inverse spinel dizinc stannate (P4₁22, tetragonal), Ga_Sn center, Δμi = 0 for all elements, relative to the elemental phases
functional: rev-vdW-DF2 with HSE06 band edges
remark: not checked against measurements
formation energy with the Fermi level at midgap: 0.77 eV
preferred defect charge q with the electron chemical potential at mid-gap: -1 e

ordered In₀.₂₅Al₀.₇₅P (P4̄3m, cubic), Niᵢ center, ordered structure, atoms exchanged with the bulk elements
functional: r²SCAN with HSE06 band edges
remark: a lower state may be missing; not checked against measurements
formation energy with the Fermi level at midgap: 1.01 eV
preferred defect charge q with the electron chemical potential at mid-gap: 0.00 e